Q: What does r2SCAN+rVV10 give for SiH₃(NiPr₂) adsorbed on OH-terminated amorphous SiO₂ (4.1 OH nm⁻²) (molecularly adsorbed at 0.69 per nm²) (remark: one small patch, and a learned potential made the glass; the surface is metastable, as it has a lower form; at best metastable, as a reacted form is lower in r2SCAN+rVV10)?
A: The shortest H···N hydrogen-bond distance (surface O-H donor) is 1.70 Å, the largest change in Si-N bond length on adsorption is 0.047 Å, the largest change in C-N bond length on adsorption is 0.029 Å and the largest change in Si-H bond length on adsorption is -0.016 Å.